[r2SCAN+rVV10] hydrogenated amorphous Si network (H12Si108) in which 10% of the atoms are H, one Xe atom, at one cell's bottleneck, in a ring of 11 Si atoms, centred 2.19 Å from the nearest atom of the undisturbed glass, closest contact Xe to Si 2.90 Å, at the transition state (remark: a learned potential made the glass; bonds of the glass change; a lower path may be missing): highest harmonic eigenfrequency of the guest with the glass immobilised = 160 1/cm, 2nd highest harmonic vibrational wavenumber of the guest in the rigid glass = 140 1/cm
[r2SCAN+rVV10] amorphous-phase La2Si2O7, one N2 molecule, lowest-energy interstitial site of one cell, centre 2.74 Å from the nearest pristine host atom, shortest contact with the host N···O 2.70 Å, static configuration (remark: a learned potential made the glass): highest harmonic eigenfrequency of the guest with the glass immobilised = 2460 1/cm, 2nd highest harmonic vibrational wavenumber of the guest in the rigid glass = 220 1/cm, harmonic vibrational frequency of the guest's 3rd highest mode with the glass atoms frozen = 180 1/cm, 4th largest harmonic wavenumber of the guest species with the host immobilized = 160 1/cm, 5th largest harmonic wavenumber of the guest species with the host immobilized = 150 1/cm, 6th largest harmonic wavenumber of the guest species with the host immobilized = 110 1/cm
[r2SCAN+rVV10] amorphous-phase SnO2, one H2 molecule, lowest-energy interstitial site of one cell, centre 2.7 Å from the nearest pristine host atom, shortest contact with the host H···O 2.45 Å, static configuration (remark: a learned potential made the glass; for the intact gas, which may also react with the glass): highest harmonic eigenfrequency of the guest with the glass immobilised = 4290 1/cm, 2nd highest harmonic vibrational wavenumber of the guest in the rigid glass = 440 1/cm, harmonic vibrational frequency of the guest's 3rd highest mode with the glass atoms frozen = 410 1/cm, 4th largest harmonic wavenumber of the guest species with the host immobilized = 350 1/cm, 5th largest harmonic wavenumber of the guest species with the host immobilized = 220 1/cm, 6th largest harmonic wavenumber of the guest species with the host immobilized = 140 1/cm
[r2SCAN+rVV10] amorphous GeSe2, one CH4 molecule, at one cell's lowest site, centred 3.27 Å from the nearest atom of the undisturbed glass, closest contact H to Se 2.88 Å, at rest (remark: a learned potential made the glass): highest harmonic eigenfrequency of the guest with the glass immobilised = 3130 1/cm, 2nd highest harmonic vibrational wavenumber of the guest in the rigid glass = 3120 1/cm, harmonic vibrational frequency of the guest's 3rd highest mode with the glass atoms frozen = 3110 1/cm, 4th largest harmonic wavenumber of the guest species with the host immobilized = 2990 1/cm, 5th largest harmonic wavenumber of the guest species with the host immobilized = 1530 1/cm, 6th largest harmonic wavenumber of the guest species with the host immobilized = 1530 1/cm
[r2SCAN+rVV10] organosilicate glass (SiCOH) with CH3/Si = 1 (Si22C22O33H66 model), one Kr atom, transition-state structure in one cell's limiting constriction, whose centre lies 1.75 Å from the nearest atom of the undistorted network, shortest contact 2.79 Å from guest Kr to host H (remark: the glass is a bond-switching model; the barrier is only a lower bound for its path; one of the path's saddles is unconfirmed, so the barrier may be too low): highest harmonic eigenfrequency of the guest with the glass immobilised = 90 1/cm, 2nd highest harmonic vibrational wavenumber of the guest in the rigid glass = 80 1/cm
[r2SCAN+rVV10] amorphous-phase As2Se3, one H2O molecule, lowest-energy interstitial site of one cell, centre 1.5 Å from the nearest pristine host atom, shortest contact with the host H···Se 2.37 Å, static configuration (remark: a learned potential made the glass): 7th largest harmonic wavenumber of the guest species with the host immobilized = 200 1/cm, 8th largest harmonic wavenumber of the guest species with the host immobilized = 140 1/cm, 9th largest harmonic wavenumber of the guest species with the host immobilized = 60 1/cm
[r2SCAN+rVV10] amorphous-phase InGaZnO4, one N2 molecule, transition-state structure in one cell's limiting constriction, whose centre lies 1.98 Å from the nearest atom of the undistorted network, shortest contact 1.60 Å from guest N to host O (remark: a learned potential made the glass; bonds of the glass change; the gas reacts beyond the saddle; the gas is partly an ion, which semilocal DFT favours; a lower path may be missing): highest harmonic eigenfrequency of the guest with the glass immobilised = 1960 1/cm, 2nd highest harmonic vibrational wavenumber of the guest in the rigid glass = 630 1/cm, harmonic vibrational frequency of the guest's 3rd highest mode with the glass atoms frozen = 390 1/cm, 4th largest harmonic wavenumber of the guest species with the host immobilized = 370 1/cm, 5th largest harmonic wavenumber of the guest species with the host immobilized = 260 1/cm
[r2SCAN+rVV10] amorphous-phase MgAl2O4, one H2O molecule, lowest-energy interstitial site of one cell, centre 2.02 Å from the nearest pristine host atom, shortest contact with the host H···O 1.50 Å, static configuration (remark: a learned potential made the glass; bonds of the glass change; for the intact gas, which may also react with the glass): 7th largest harmonic wavenumber of the guest species with the host immobilized = 320 1/cm, 8th largest harmonic wavenumber of the guest species with the host immobilized = 290 1/cm, 9th largest harmonic wavenumber of the guest species with the host immobilized = 160 1/cm
[r2SCAN+rVV10] amorphous SiO2 of ordinary density, built by bond switching, one Cl2 molecule, at one cell's bottleneck, in a ring of 8 Si and 8 O atoms, centred 2.41 Å from the nearest atom of the undisturbed glass, closest contact Cl to O 2.65 Å, at the transition state (remark: the glass is a bond-switching model): highest harmonic eigenfrequency of the guest with the glass immobilised = 550 1/cm, 2nd highest harmonic vibrational wavenumber of the guest in the rigid glass = 250 1/cm, harmonic vibrational frequency of the guest's 3rd highest mode with the glass atoms frozen = 200 1/cm, 4th largest harmonic wavenumber of the guest species with the host immobilized = 190 1/cm, 5th largest harmonic wavenumber of the guest species with the host immobilized = 170 1/cm
[r2SCAN+rVV10] amorphous-phase GeS2, one Kr atom, transition-state structure in one cell's limiting constriction, whose centre lies 2.36 Å from the nearest atom of the undistorted network, shortest contact 3.19 Å from guest Kr to host S (remark: a learned potential made the glass; what the saddle joins is unconfirmed; the barrier is only a lower bound for its path): highest harmonic eigenfrequency of the guest with the glass immobilised = 120 1/cm, 2nd highest harmonic vibrational wavenumber of the guest in the rigid glass = 60 1/cm
[r2SCAN+rVV10] amorphous-phase LaAlO3, one Ne atom, at one cell's bottleneck, in a ring of 2 Al, 2 La and 4 O atoms, centred 1.82 Å from the nearest atom of the undisturbed glass, closest contact Ne to O 2.22 Å, at the transition state (remark: a learned potential made the glass): highest harmonic eigenfrequency of the guest with the glass immobilised = 410 1/cm, 2nd highest harmonic vibrational wavenumber of the guest in the rigid glass = 230 1/cm
[r2SCAN+rVV10] amorphous ZrSiO4, one H2 molecule, at one cell's bottleneck, in a ring of 3 Zr, 3 Si and 6 O atoms, centred 1.27 Å from the nearest atom of the undisturbed glass, closest contact H to O 1.94 Å, at the transition state (remark: a learned potential made the glass; bonds of the glass change): highest harmonic eigenfrequency of the guest with the glass immobilised = 4290 1/cm, 2nd highest harmonic vibrational wavenumber of the guest in the rigid glass = 830 1/cm, harmonic vibrational frequency of the guest's 3rd highest mode with the glass atoms frozen = 620 1/cm, 4th largest harmonic wavenumber of the guest species with the host immobilized = 510 1/cm, 5th largest harmonic wavenumber of the guest species with the host immobilized = 340 1/cm
[r2SCAN+rVV10] amorphous SiO2 (OH/Si = 1/6, modeled as Si36O75H6), one Cl2 molecule, at one cell's bottleneck, in a ring of 10 Si and 10 O atoms, centred 1.65 Å from the nearest atom of the undisturbed glass, closest contact Cl to H 2.58 Å, at the transition state (remark: the glass is a bond-switching model): highest harmonic eigenfrequency of the guest with the glass immobilised = 560 1/cm, 2nd highest harmonic vibrational wavenumber of the guest in the rigid glass = 210 1/cm, harmonic vibrational frequency of the guest's 3rd highest mode with the glass atoms frozen = 170 1/cm, 4th largest harmonic wavenumber of the guest species with the host immobilized = 110 1/cm, 5th largest harmonic wavenumber of the guest species with the host immobilized = 90 1/cm
[r2SCAN+rVV10] amorphous Y2O3, one H2 molecule, at one cell's lowest site, centred 1.78 Å from the nearest atom of the undisturbed glass, closest contact H to O 1.99 Å, at rest (remark: a learned potential made the glass; bonds of the glass change; for the intact gas, which may also react with the glass; counted from a lower form of the glass): highest harmonic eigenfrequency of the guest with the glass immobilised = 3970 1/cm, 2nd highest harmonic vibrational wavenumber of the guest in the rigid glass = 870 1/cm, harmonic vibrational frequency of the guest's 3rd highest mode with the glass atoms frozen = 730 1/cm, 4th largest harmonic wavenumber of the guest species with the host immobilized = 570 1/cm, 5th largest harmonic wavenumber of the guest species with the host immobilized = 440 1/cm, 6th largest harmonic wavenumber of the guest species with the host immobilized = 360 1/cm
[r2SCAN+rVV10] amorphous Zr2Al2O7, one Kr atom, at one cell's lowest site, centred 1.58 Å from the nearest atom of the undisturbed glass, closest contact Kr to O 2.58 Å, at rest (remark: a learned potential made the glass; bonds of the glass change): highest harmonic eigenfrequency of the guest with the glass immobilised = 190 1/cm, 2nd highest harmonic vibrational wavenumber of the guest in the rigid glass = 140 1/cm, harmonic vibrational frequency of the guest's 3rd highest mode with the glass atoms frozen = 120 1/cm
[r2SCAN+rVV10] amorphous-phase TiSi2O6, one Xe atom, lowest-energy interstitial site of one cell, centre 3.02 Å from the nearest pristine host atom, shortest contact with the host Xe···O 3.22 Å, static configuration (remark: a learned potential made the glass): highest harmonic eigenfrequency of the guest with the glass immobilised = 80 1/cm, 2nd highest harmonic vibrational wavenumber of the guest in the rigid glass = 50 1/cm, harmonic vibrational frequency of the guest's 3rd highest mode with the glass atoms frozen = 40 1/cm